{"formula": "an O vacancy with added F near the interface of HfO2 on Si(001)", "case": "2.7 Å into the amorphous HfO2 from interface 1, the upper (001) face of Si against HfO2", "xc": "HSE06", "remark": "one site in one model; a nearby site is lower; a lower state of another sort isn't counted; a lower structure may be missing; not checked against measurements", "binding energy (positive if bound) relative to a free F atom (Fermi level at the VBM of Si) [eV]": 5.11, "binding energy (positive if bound) relative to a free F atom (Fermi level at mid-gap of Si) [eV]": 5.68, "binding energy (positive if bound) relative to a free F atom (Fermi level at the CBM of Si) [eV]": 6.24}
{"formula": "Si DB (back bonds: 2 Si, 1 O) + F near the HfSiO4/Si(001) interface", "case": "d = 0.7 Å into Si, interface 1: upper Si(001)/HfSiO4", "xc": "HISS", "remark": "one site in one model; the site was built around H, so may be tight; a lower structure may be missing; not checked against measurements", "binding energy (positive if bound) relative to a free F atom (charge 0 before and after) [eV]": 6.16, "binding energy (positive if bound) relative to a free F atom (Fermi level at the VBM of Si) [eV]": 5.67, "binding energy (positive if bound) relative to a free F atom (Fermi level at mid-gap of Si) [eV]": 6.16, "binding energy (positive if bound) relative to a free F atom (Fermi level at the CBM of Si) [eV]": 6.15}
{"formula": "(V_N + F) near the interface of GaN(0001) with overlying Al2SiO5", "case": "0.8 Å deep in GaN, interface 2, N-face (000-1) GaN/Al2SiO5", "xc": "HSE06", "remark": "one site in one model; includes a wider rearrangement of the stack; not checked against measurements", "binding energy (positive if bound) relative to a free F atom (charge +2 before and after) [eV]": 6.19, "binding energy (positive if bound) relative to a free F atom (charge +1 before and after) [eV]": 3.25, "binding energy (positive if bound) relative to a free F atom (Fermi level at the VBM of GaN) [eV]": 5.39, "binding energy (positive if bound) relative to a free F atom (Fermi level at mid-gap of GaN) [eV]": 5.29}
{"formula": "O vacancy with added F near the interface of SiO2 on the polar faces of 4H-SiC (model 3)", "case": "a-SiO2, 0.8 Å from interface 1 with the Si-terminated (0001) face of 4H-SiC", "xc": "r²SCAN", "remark": "one site in one model; the passivant doesn't stay bonded at the defect; not checked against measurements", "binding energy (positive if bound) relative to a free F atom (charge 0 before and after) [eV]": 4.63, "binding energy (positive if bound) relative to a free F atom (Fermi level at mid-gap of 4H-SiC) [eV]": 4.63, "binding energy (positive if bound) relative to a free F atom (Fermi level at the CBM of 4H-SiC) [eV]": 5.35}